## NiSeO3 (space group Pnma)
r2SCAN+U results
average vibrational frequency of the nickel atoms: 200 cm^-1
average vibrational frequency of the selenium atoms: 266 cm^-1
average vibrational frequency of the oxygen atoms: 447 cm^-1

## Ba1 Mn2 O3 (space group Immm, orthorhombic)
r2SCAN+U results
average vibrational frequency of the barium atoms: 100 cm^-1
average vibrational frequency of the manganese atoms: 197 cm^-1
average vibrational frequency of the oxygen atoms: 337 cm^-1

## K1 S4 Si1 Yb1 (space group P21, monoclinic)
r²SCAN results
average vibrational frequency of the potassium atoms: 92 cm^-1
average vibrational frequency of the ytterbium atoms: 90 cm^-1
average vibrational frequency of the silicon atoms: 391 cm^-1
average vibrational frequency of the sulfur atoms: 235 cm^-1

## K3AuO (space group Pm-3m)
r2SCAN+rVV10 results
average vibrational frequency of the potassium atoms: 105 cm^-1
average vibrational frequency of the gold atoms: 35 cm^-1
average vibrational frequency of the oxygen atoms: 264 cm^-1

## As1 Bi1 Se1 (space group Pnma, orthorhombic)
r2SCAN+rVV10 results
⟨ωph⟩: 117 cm^-1
ΘD from the first moment of the phonon DOS: 224 K
largest phonon band gap: 7 cm^-1
phonon zero-point energy EZP: 21.7 meV per atom
mass-specific isochoric heat capacity at 298 K: 0.200 J g⁻¹ K⁻¹

## MnPO4 (space group C2/c)
r2SCAN+U results
average vibrational frequency of the manganese atoms: 270 cm^-1
average vibrational frequency of the phosphorus atoms: 635 cm^-1
average vibrational frequency of the oxygen atoms: 522 cm^-1

## Ag1 Mn1 Se4 Sn1 (space group Imma, orthorhombic)
r²SCAN results
average vibrational frequency of the silver atoms: 85 cm^-1
average vibrational frequency of the manganese atoms: 167 cm^-1
average vibrational frequency of the tin atoms: 118 cm^-1
average vibrational frequency of the selenium atoms: 135 cm^-1

## In1 Mg1 Sb1 (space group Pnma, orthorhombic)
r2SCAN+rVV10 results
average vibrational frequency of the magnesium atoms: 192 cm^-1
average vibrational frequency of the indium atoms: 67 cm^-1
average vibrational frequency of the antimony atoms: 94 cm^-1

## Ag2 O5 Si1 Ti1 (space group P4/nmm, tetragonal)
r²SCAN results
average vibrational frequency of the silver atoms: 67 cm^-1
average vibrational frequency of the titanium atoms: 338 cm^-1
average vibrational frequency of the silicon atoms: 569 cm^-1
average vibrational frequency of the oxygen atoms: 451 cm^-1

## In6WO12 (space group R-3)
r²SCAN results
average vibrational frequency of the indium atoms: 166 cm^-1
average vibrational frequency of the tungsten atoms: 182 cm^-1
average vibrational frequency of the oxygen atoms: 432 cm^-1

## In2 S5 Te1 (space group P1, triclinic)
r2SCAN+rVV10 results
average vibrational frequency of the indium atoms: 115 cm^-1
average vibrational frequency of the tellurium atoms: 118 cm^-1
average vibrational frequency of the sulfur atoms: 227 cm^-1

## Ca1 In2 P2 (space group P63/mmc, hexagonal)
r²SCAN results
average vibrational frequency of the calcium atoms: 164 cm^-1
average vibrational frequency of the indium atoms: 115 cm^-1
average vibrational frequency of the phosphorus atoms: 255 cm^-1

## Al1 O3 Sb1 (space group R-3, rhombohedral)
r2SCAN+rVV10 results
average vibrational frequency of the aluminum atoms: 432 cm^-1
average vibrational frequency of the antimony atoms: 179 cm^-1
average vibrational frequency of the oxygen atoms: 492 cm^-1

## La2Ta2O7F2 (space group C2/m)
r²SCAN results
average vibrational frequency of the lanthanum atoms: 139 cm^-1
average vibrational frequency of the tantalum atoms: 190 cm^-1
average vibrational frequency of the oxygen atoms: 429 cm^-1
average vibrational frequency of the fluorine atoms: 244 cm^-1

## C2H8B2F6LiNO (space group Cmcm)
r2SCAN+rVV10 results
average vibrational frequency of the lithium atoms: 364 cm^-1
average vibrational frequency of the boron atoms: 902 cm^-1
average vibrational frequency of the carbon atoms: 762 cm^-1
average vibrational frequency of the oxygen atoms: 410 cm^-1
average vibrational frequency of the nitrogen atoms: 834 cm^-1
average vibrational frequency of the hydrogen atoms: 1683 cm^-1

## half-Heusler TiIrSb
r²SCAN results
average vibrational frequency of the titanium atoms: 244 cm^-1
average vibrational frequency of the iridium atoms: 134 cm^-1
average vibrational frequency of the antimony atoms: 166 cm^-1

## Mg2Rh3O8 (space group C2/m)
r²SCAN results
⟨ωph⟩: 380 cm^-1
ΘD from the first moment of the phonon DOS: 729 K
largest phonon band gap: 11 cm^-1
phonon zero-point energy EZP: 70.7 meV per atom
mass-specific isochoric heat capacity at 298 K: 0.498 J g⁻¹ K⁻¹

## 2H-AuAlO2
r²SCAN results
average vibrational frequency of the gold atoms: 115 cm^-1
average vibrational frequency of the aluminum atoms: 410 cm^-1
average vibrational frequency of the oxygen atoms: 501 cm^-1

## SrCrTeO6 (space group P-31c)
r²SCAN results
average vibrational frequency of the strontium atoms: 124 cm^-1
average vibrational frequency of the chromium atoms: 338 cm^-1
average vibrational frequency of the tellurium atoms: 245 cm^-1
average vibrational frequency of the oxygen atoms: 459 cm^-1

## Br2 Cd1 Cl2 Cs2 (space group I4/mmm, tetragonal)
r2SCAN+rVV10 results
average vibrational frequency of the cesium atoms: 56 cm^-1
average vibrational frequency of the cadmium atoms: 103 cm^-1
average vibrational frequency of the bromine atoms: 82 cm^-1
average vibrational frequency of the chlorine atoms: 144 cm^-1

## As1 Cu3 S3 Se1 (space group Cm, monoclinic)
r²SCAN results
average vibrational frequency of the copper atoms: 121 cm^-1
average vibrational frequency of the arsenic atoms: 185 cm^-1
average vibrational frequency of the selenium atoms: 151 cm^-1
average vibrational frequency of the sulfur atoms: 252 cm^-1

## As1 Cd1 Cs1 O4 (space group P21/m, monoclinic)
r²SCAN results
average vibrational frequency of the cesium atoms: 62 cm^-1
average vibrational frequency of the cadmium atoms: 118 cm^-1
average vibrational frequency of the arsenic atoms: 316 cm^-1
average vibrational frequency of the oxygen atoms: 420 cm^-1

## Mg3 O4 Zn1 (space group P4/mmm, tetragonal)
r²SCAN results
average vibrational frequency of the magnesium atoms: 343 cm^-1
average vibrational frequency of the zinc atoms: 186 cm^-1
average vibrational frequency of the oxygen atoms: 430 cm^-1

## Ag3 Cl8 Sn1 (space group C222, orthorhombic)
r2SCAN+rVV10 results
average vibrational frequency of the silver atoms: 83 cm^-1
average vibrational frequency of the tin atoms: 148 cm^-1
average vibrational frequency of the chlorine atoms: 165 cm^-1

## AlCrSnO6 (space group P42nm)
r2SCAN+U results
average vibrational frequency of the aluminum atoms: 375 cm^-1
average vibrational frequency of the chromium atoms: 322 cm^-1
average vibrational frequency of the tin atoms: 200 cm^-1
average vibrational frequency of the oxygen atoms: 474 cm^-1

## F3 O2 Re1 (space group P21/c, monoclinic)
r2SCAN+rVV10 results
average vibrational frequency of the rhenium atoms: 201 cm^-1
average vibrational frequency of the oxygen atoms: 507 cm^-1
average vibrational frequency of the fluorine atoms: 346 cm^-1

## O5 S2 Tb2 Ti2 (space group I4/mmm, tetragonal)
r²SCAN results
average vibrational frequency of the terbium atoms: 125 cm^-1
average vibrational frequency of the titanium atoms: 316 cm^-1
average vibrational frequency of the oxygen atoms: 408 cm^-1
average vibrational frequency of the sulfur atoms: 254 cm^-1

## ZnMnF6 (space group R-3)
r2SCAN+U results
average vibrational frequency of the zinc atoms: 185 cm^-1
average vibrational frequency of the manganese atoms: 387 cm^-1
average vibrational frequency of the fluorine atoms: 325 cm^-1

## Ba2 O3 Sr1 (space group Immm, orthorhombic)
r²SCAN results
average vibrational frequency of the barium atoms: 98 cm^-1
average vibrational frequency of the strontium atoms: 129 cm^-1
average vibrational frequency of the oxygen atoms: 248 cm^-1

## F2 H1 N1 O3 Xe1 (space group Pnma, orthorhombic)
r2SCAN+rVV10 results
average vibrational frequency of the xenon atoms: 109 cm^-1
average vibrational frequency of the nitrogen atoms: 924 cm^-1
average vibrational frequency of the hydrogen atoms: 1722 cm^-1
average vibrational frequency of the oxygen atoms: 475 cm^-1
average vibrational frequency of the fluorine atoms: 258 cm^-1

## As1 Ga1 Ge1 Se1 (space group P3m1, trigonal)
r2SCAN+rVV10 results
average vibrational frequency of the gallium atoms: 174 cm^-1
average vibrational frequency of the germanium atoms: 192 cm^-1
average vibrational frequency of the arsenic atoms: 169 cm^-1
average vibrational frequency of the selenium atoms: 151 cm^-1

## NiTi2S4 (space group C2/m)
r²SCAN results
average vibrational frequency of the nickel atoms: 133 cm^-1
average vibrational frequency of the titanium atoms: 200 cm^-1
average vibrational frequency of the sulfur atoms: 274 cm^-1